First-principles data

monoclinic BiZnVO₅ (space group P2₁/c) by r2SCAN => elastic constant (C11) 116 GPa, elastic constant (C12) 45.9 GPa, elastic constant (C13) 53.2 GPa, elastic constant (C22) 127 GPa, elastic constant (C23) 48.9 GPa, elastic constant (C33) 120 GPa
cubic ZnNpF₆ (space group Fm-3m) by r²SCAN+U => field gradient Vzz (Zn) 0.00 ×10²¹ V/m², field gradient Vzz (Np) 0.00 ×10²¹ V/m², field gradient Vzz (F) 8.35 ×10²¹ V/m², field gradient's asymmetry (F) 0.00
rhombohedral Cs₂BaBe₂F₈ (space group R-3m) by r²SCAN shifted to the HSE06 gap => onset of direct absorption at 1 per μm 9.53 eV, calculated onset above band gap 0.08 eV, onset of direct absorption at 10 per μm 10.30 eV, direct absorption at 589 nm 0.00 per μm, efficiency of an ideal solar cell 0.5 μm thick by direct absorption 0.0 %
tetragonal MgZr₂Ni₉ (space group P4/mmm) by r2SCAN => log moment slope with log volume 1.29, hydrostatic bulk modulus 173 GPa
tetragonal Ba₂Au₄Ga₃Al (space group P-4m2) by r2SCAN => reflectance (450 nm) 61 %, reflectance (550 nm) 68 %, reflectance (633 nm) 66 %, reflectance (650 nm) 65 %
orthorhombic ScCu₃ (space group Pmmn) by r2SCAN => mean Bader charge (Sc) 1.56 e, mean Bader charge (Cu) -0.52 e
orthorhombic CsAgNpCl₆ (space group Imma) by r²SCAN+U => nearest neighbours (Ag–Cl) 2.41 Å, nearest neighbours (Np–Cl) 2.57 Å, nearest neighbours (Cs–Cl) 3.42 Å
tetragonal Rb₄GeS₄ (space group P4₂/nmc) by HSE06 => calculated band gap 3.60 eV
orthorhombic BaMgS₂ (space group Cmcm) by HSE06 => calculated least direct gap 3.36 eV, calculated band gap with spin-orbit coupling 3.22 eV
trigonal Sr₃NiNb₂O₉ (space group P-3m1) by r²SCAN+U => bulk over shear modulus 1.85, longitudinal sound speed 6.96 km/s, transverse sound speed 3.90 km/s, mean sound speed 4.34 km/s, Debye temperature 553 K, minimum lattice thermal conductivity 1.5 W/(m K)
triclinic C₁₈H₁₆FNO₂S₂ (space group P-1) by r²SCAN+rVV10 => electron mass (at 18° from c) 14 m_e, electron mass (at 23° from [111]) 30 m_e
rhombohedral V₆Au (space group R-3) by r2SCAN => permittivity at 633 nm (ε1) -1.8, permittivity at 633 nm (ε2) 25
NbIr2Pt (space group P4/mmm) by r2SCAN => absorption of a small sphere in water (400 to 700 nm) 6.0 μm²/μm³, absorption of a small sphere in water (700 to 1350 nm) 2.9 μm²/μm³
V5Si (space group Cmmm) by r2SCAN => net moment 0.00 μB/atom
rhombohedral MnIn₂HfO₆ (space group R3) by r²SCAN+U => energy above hull 57 meV/atom, density 7.43 g/cm³, formation energy with spin-orbit coupling -2.478 eV/atom
orthorhombic ZnGeO₃ (space group Pnma) by r2SCAN => bulk modulus 233 GPa
orthorhombic BaDyFe₂O₅ (space group Pmma) by r²SCAN+U (remark: 4f levels left out; 4f moments left out) => gap slope with pressure -19.5 meV/GPa, calculated gap slope with log volume 2.69 eV, calculated least direct gap slope with log volume 2.80 eV, log moment slope with log volume 0.17, hydrostatic bulk modulus 138 GPa
tetragonal NiPtNbO₆ (space group P4₂nm) by HSE06 => sizes of the largest moments within atomic spheres (Ni) 1.76 μB, sizes of the largest moments within atomic spheres (Pt) 0.30 μB, sizes of the largest moments within atomic spheres (O) 0.16 μB
Sc3RuPt2Ge3 (space group Amm2) by r2SCAN => volume 16.8 Å³/atom
NaMo3Se3 (space group P63/m) by r2SCAN => permittivity at 633 nm (ε1) 17, permittivity at 633 nm (ε2) 4.1
rhombohedral Mg₄Au₂Ga (space group R-3m) by r2SCAN => calculated band gap 0.00 eV
tetragonal TiCoIr₂ (space group P4/mmm) by r2SCAN => shear modulus 124 GPa, Young's modulus 320 GPa, Poisson ratio 0.29, density 15.1 g/cm³, hydrostatic bulk modulus 255 GPa, universal anisotropy index 1.2
LaYCo2O6 (space group Pmc21) by r²SCAN+U shifted to the HSE06 gap => refractive index at long wavelengths 2.40, electronic permittivity 5.74, refractive index at 589 nm 2.55, birefringence at long wavelengths 0.012, birefringence at 589 nm 0.014, Abbe number 10
tetragonal MgCo₃Al₂ (space group P4/mmm) by r2SCAN => log moment slope with log volume 13.2, hydrostatic bulk modulus 117 GPa